| crystal | symmetry | system | theory | remark | result |
|---|---|---|---|---|---|
| CuInSe2 | R3m | Ge substituting for In, 1 in 7 | r2SCAN | - | electronic density of states near the Fermi level (within about 0.4 eV) 0.162 states/eV per atom |
| monoclinic HfMoN₂O₂ | C2/m | (001) slab, 13.0 Å thin film | PBEsol | - | CBM depth below vacuum 5.74 eV |
| ScGe | Cmcm | (010) surface, 5.1 Å film | LDA | doubtful: it includes the strain energy of another functional's geometry | E_surf 1.23 J m⁻² |
| rhombohedral MnS | R3̄m | - | PBEsol | - | calculated width of the largest electronic gap close to E_F 0.387 eV; calculated E_gap (HOMO-LUMO) 0.387 eV |